## Ir3Zn (space group I4/mmm), (100) surface, 9.6 Å film
vdW-DF results
mean density of states in a window of roughly ±0.2 eV centred on EF: 0.995 states/eV per atom

## NbWMo3 (space group I4mm, tetragonal), (100) surface plane, 6.3 Å thick film
PBEsol results
mean density of states in a window of roughly ±0.2 eV centred on EF: 1.051 states/eV per atom

## Sc2CoSiGe (space group C2/m, monoclinic)
r²SCAN+rVV10 results
mean density of states in a window of roughly ±0.2 eV centred on EF: 0.576 states/eV per atom

## Y2PtSi, (001) slab, ~7 Å thick, indexed on the ordered crystal's axes, outermost Y replaced by Lu
HSEsol+SOC results
mean density of states in a window of roughly ±0.2 eV centred on EF: 0.252 states/eV per atom

## Ir3Si (space group I4/mcm, tetragonal), (101) surface plane, 8.7 Å thick film
r²SCAN+SOC results
mean density of states in a window of roughly ±0.2 eV centred on EF: 0.725 states/eV per atom

## TiPdNiSn (space group F-43m)
r²SCAN-L results
mean density of states in a window of roughly ±0.2 eV centred on EF: 0.637 states/eV per atom
⟨vF⟩: 3.248 10⁵ m/s

## IrRhCoNi (space group R3m), (11-20) surface, 5.3 Å film
PBEsol results
mean density of states in a window of roughly ±0.2 eV centred on EF: 1.685 states/eV per atom
spin polarization near the Fermi level: -30.49 %
maximum atom-resolved spin moment: 1.896 μ_B

## TiV2, (10-10) film, about 13 Å thick, with Zn for the outermost V
optB88-vdW results
mean density of states in a window of roughly ±0.2 eV centred on EF: 1.464 states/eV per atom

## CoCu2 (space group I4/mmm), (001) surface, 5.5 Å film
r²SCAN results
mean density of states in a window of roughly ±0.2 eV centred on EF: 0.686 states/eV per atom
spin polarization near the Fermi level: -54.77 %
maximum atom-resolved spin moment: 1.855 μ_B

## U2Ni2Sn (space group P4/mbm, tetragonal), (100) surface plane, 13.3 Å thick film
PBEsol results
mean density of states in a window of roughly ±0.2 eV centred on EF: 1.819 states/eV per atom
spin polarization near the Fermi level: 47.01 %
maximum atom-resolved spin moment: 1.172 μ_B

## CoPtCu (space group P4mm)
r²SCAN+rVV10 results
mean density of states in a window of roughly ±0.2 eV centred on EF: 0.641 states/eV per atom
spin polarization near the Fermi level: -46.79 %
maximum atom-resolved spin moment: 2.101 μ_B

## RuRh3 (space group I4/mmm), (100) surface, 7.5 Å film
r²SCAN results
mean density of states in a window of roughly ±0.2 eV centred on EF: 1.646 states/eV per atom

## BaCuGa3 (space group I4mm, tetragonal)
HSE06 results
mean density of states in a window of roughly ±0.2 eV centred on EF: 0.347 states/eV per atom

## AgSbSe3 (space group C2/m, monoclinic)
MS1 results
mean density of states in a window of roughly ±0.2 eV centred on EF: 0.519 states/eV per atom

## WRuB4 (space group P-6m2), (11-20) surface, 8.7 Å film
r²SCAN results
mean density of states in a window of roughly ±0.2 eV centred on EF: 0.396 states/eV per atom

## zirconium monogermanide (space group Pnma, orthorhombic), (001) surface plane, 8.1 Å thick film
HSE06 results
mean density of states in a window of roughly ±0.2 eV centred on EF: 0.427 states/eV per atom

## PtVMoSe6 (space group Cm, monoclinic), isolated sheet, 2-layer stack
vdW-DF-cx results
mean density of states in a window of roughly ±0.2 eV centred on EF: 0.442 states/eV per atom

## CoAgCu (space group C2/m, monoclinic), (100) surface plane, 11.9 Å thick film
HSEsol results
mean density of states in a window of roughly ±0.2 eV centred on EF: 0.245 states/eV per atom
spin polarization near the Fermi level: -16.38 %

## Pd2P (space group Fm-3m), (311) surface, 8.5 Å film
PBEsol results
mean density of states in a window of roughly ±0.2 eV centred on EF: 0.667 states/eV per atom

## Ta3TiC4 (space group R-3m, rhombohedral), (11-20) surface plane, 6.2 Å thick film
r²SCAN results
mean density of states in a window of roughly ±0.2 eV centred on EF: 0.420 states/eV per atom

## Au2CuSn4 (space group C2/m, monoclinic), (001) surface plane, 11.7 Å thick film
PBEsol results
mean density of states in a window of roughly ±0.2 eV centred on EF: 0.394 states/eV per atom

## TiCrC (space group R3m, rhombohedral), (11-20) surface plane, 10.3 Å thick film
LDA results
mean density of states in a window of roughly ±0.2 eV centred on EF: 0.896 states/eV per atom

## Pu2Pd2In (space group P4/mbm), (101) surface, 6.9 Å film
LDA results
remark: not the ground state
mean density of states in a window of roughly ±0.2 eV centred on EF: 3.921 states/eV per atom
spin polarization near the Fermi level: 86.89 %
maximum atom-resolved spin moment: 5.051 μ_B

## ScZrZn2 (space group Fm-3m, cubic)
r²SCAN results
mean density of states in a window of roughly ±0.2 eV centred on EF: 0.830 states/eV per atom
⟨vF⟩: 2.713 10⁵ m/s

## LaScSe2 (space group R-3m, rhombohedral), (11-20) surface plane, 15.9 Å thick film
r²SCAN results
mean density of states in a window of roughly ±0.2 eV centred on EF: 0.652 states/eV per atom

## MoCu4 (space group I4/mmm, tetragonal), (110) surface plane, 5.4 Å thick film
SG4 results
mean density of states in a window of roughly ±0.2 eV centred on EF: 0.757 states/eV per atom

## Ru2Si (space group C2/m), (001) surface, 10.8 Å film
HSE12s results
mean density of states in a window of roughly ±0.2 eV centred on EF: 0.421 states/eV per atom

## Au3Ag (space group I4/mmm, tetragonal), (100) surface plane, 6.1 Å thick film
WC results
mean density of states in a window of roughly ±0.2 eV centred on EF: 0.268 states/eV per atom

## BaMgCuAs2 (space group I-4m2), (100) surface, 8.4 Å film
r²SCAN results
mean density of states in a window of roughly ±0.2 eV centred on EF: 0.242 states/eV per atom

## Pt3Sb2 (space group Ibam, orthorhombic), (010) surface plane, 11.0 Å thick film
r²SCAN results
mean density of states in a window of roughly ±0.2 eV centred on EF: 0.430 states/eV per atom

## NbAu2 (space group Cmcm, orthorhombic), (001) surface plane, 9.6 Å thick film
r²SCAN results
remark: doubtful: the cells may differ in a second way, such as a distortion that only some of them made, so their differences needn't come from the stated change
mean density of states in a window of roughly ±0.2 eV centred on EF: 0.468 states/eV per atom

## ZrRuNiIn (space group F-43m, cubic), (110) surface plane, 6.7 Å thick film
PBEsol results
mean density of states in a window of roughly ±0.2 eV centred on EF: 0.780 states/eV per atom